Computed values

[r²SCAN] ErMn6Sn6 (P6/mmm): bulk elastic modulus = 65 GPa